DFT results

compound, space group, method, remark, enthalpy of mixing ΔH_mix from the P2/m end members Ti4Ge2SnPb and Ti4Ge2AlPb [meV/atom]
AlGe4Pb2SnTi8, No. 12, AM05, doubtful: it includes the strain energy of another functional's geometry, -2.762